Simulation summary

m-ZrO₂(001)/a-SiO₂ heterostructure, O atom (bonded to 3 Zr at 2.06 to 2.11 Å; 5.9 Å into the monoclinic ZrO2 from the interface) in a stack by PBEsol ΔSCF on HSE06 geometries (remark: atoms' shifts narrowly missed their lab check; one small model of the interface) -> E_B(O 1s) − mean E_B(O 1s, monoclinic ZrO₂ interior) -0.20 eV, initial-state part of the O 1s shift (relative to the mean line inside the monoclinic ZrO2) -0.21 eV, final-state (screening) part of the O 1s shift (relative to the mean line inside the monoclinic ZrO2) 0.01 eV
p(2×1)-O/Mo(110) (0.5 ML, threefold hollow), S atom (in CH3S; bonded to C, and to 3 Mo of the surface) of reacted MeSH (split into CH3S (on Mo) and H (on Mo)), adsorbed at an areal density of 0.89/nm² by r2SCAN ΔSCF on r2SCAN+rVV10 geometries (remark: not checked against measurements; other products may be lower) -> core-level S 2p3/2 binding-energy shift (relative to S bonded to H and C in gaseous MeSH, after adding the adsorbate-free surface's work function) -2.07 eV, initial-state part of the S 2p3/2 shift (relative to S bonded to H and C in gaseous MeSH, after adding the adsorbate-free surface's work function) 1.73 eV, final-state (screening) part of the S 2p3/2 shift (relative to S bonded to H and C in gaseous MeSH, after adding the adsorbate-free surface's work function) -3.80 eV
polar o-phase (Pca21) HfO₂ (110) film with 8 layers of metal ions and vacuum on both sides, polar axis along c, each face with 1 × (2 N substituted for 3 O) per 36 Å² surface cell by r2SCAN+rVV10 (remark: not checked against measurements) -> average Bader charge on the cations of cation plane 1, counting inwards from the surface (mean of the two sides) 2.45 e, average Bader charge on the cations of cation plane 2, counting inwards from the surface (mean of the two sides) 2.56 e, average Bader charge on the cations of cation plane 3, counting inwards from the surface (mean of the two sides) 2.65 e, average Bader charge on the cations of cation plane 4, counting inwards from the surface (mean of the two sides) 2.66 e
Gd(Hf) substitutional point defect at the 180° domain wall with (010) wall plane in FE orthorhombic Pca2_1 HfO₂, with the tetragonal pattern reversed and the polar layers in register, which is locally Pbca, charge -1, defect at (0, 0, 0) of the non-polar parent's cell, one defect per 53 Å² of wall, wall moving with oxygen staying in its cation tetrahedron by r2SCAN+rVV10 (remark: not checked against measurements; uncorrected for its images' field, which can attract the wall) -> migration barrier for the domain-wall step through the defect, easier direction 1.979 eV, harder-direction activation barrier for a domain-wall step across the defect 2.036 eV, overall energy barrier for the domain wall to pass the defect, easier direction 2.323 eV, ΔE_barrier for the DW to pass the defect, overall, harder direction 2.370 eV
reaction Ti(CH3)2Cp2(g) + 2 SiH3CH3(g) → TiSi2(s) + 14/5 CpH(g) + 28/5 H2(g) by rev-vdW-DF2 (remark: this method missed its lab check, putting depositions too far uphill) -> ΔE_elec of reaction 2.78 eV, Gibbs free energy of reaction at 200 °C and 1 bar partial pressure of each gas -0.86 eV, Gibbs free energy of reaction at 300 °C and 1 bar partial pressure of each gas -1.48 eV, Gibbs free energy of reaction at 400 °C and 1 bar partial pressure of each gas -2.11 eV
amorphous SiO₂ surface with 4.1 OH groups per nm², band of the O-H stretch of OH bonded to Si (2 modes per cell) at the reacting site before the step O-H* + Hf(NEtMe)4 → O-Hf(NEtMe)3* + HNEtMe, 1.5 nm² surface cell by PBEsol (remark: one small patch, and a learned potential made the glass) -> ⟨d⟩ of the stretching bonds 0.970 angstrom
gas-phase dissociative ionization e⁻ + AlMe(OSiH3) → Al(OSiH3) + CH3⁺ + 2 e⁻ by B2GP-PLYP-D3(BJ)//ωB97X-D3(BJ) (remark: not checked against measurements) -> thermodynamic threshold energy at 0 K 11.13 eV
monoclinic HfZrO₄ in Pc, O-site vacancy (V(O)), O site, CN = 2 Hf + 2 Zr, ⟨d⟩ = 2.19 Å, M = 0 μB (q = 0) and 1 μB (q = -1), metastable geometry for q = 0 by DD-r2SCAN + one-dimensional multiphonon theory with HSE06 coupling (remark: from an extrapolated curve; near or past the s-wave limit, so it only shows fast capture; such values missed their lab check badly, and real capture can be far faster) -> direct multiphonon electron capture cross-section at room temperature, charge state 0 3.8e-14 cm²